{"formula": "MnFePt3Ni3", "sg": "P-4m2", "case": "(001) plane strained biaxially by +3%, remaining dimensions unchanged", "xc": "DFT-PBE", "mean nearest-neighbour distance [Å]": 2.649, "shortest Mn–neighbor distance in the first coordination shell [Å]": 2.730, "maximum first-shell bond length around manganese [Å]": 2.786}
{"formula": "InS", "case": "two-dimensional structure", "xc": "DFT-PBEsol", "mean nearest-neighbour distance [Å]": 2.522, "vertical height h between the lowest and highest atoms [Å]": 3.112, "cell parameter a [Å]": 3.881, "b lattice parameter [Å]": 10.94, "average S-site bond length (3 nearest neighbors) [Å]": 2.538}
{"formula": "Ge2BiSb3Te8", "sg": "Pm", "case": "[100]–[010] shear strain: +2.25%", "xc": "DFT-r2SCAN", "mean nearest-neighbour distance [Å]": 2.854, "shortest Te–neighbor distance in the first coordination shell [Å]": 2.710, "maximum first-shell bond length around tellurium [Å]": 3.863}
{"formula": "TaCrMo2N4", "sg": "P-6m2", "case": "-2.25% strain along [11-20], no Poisson relaxation", "xc": "DFT-PBEsol", "mean nearest-neighbour distance [Å]": 2.105, "shortest Ta–neighbor distance in the first coordination shell [Å]": 2.152, "maximum first-shell bond length around tantalum [Å]": 2.164}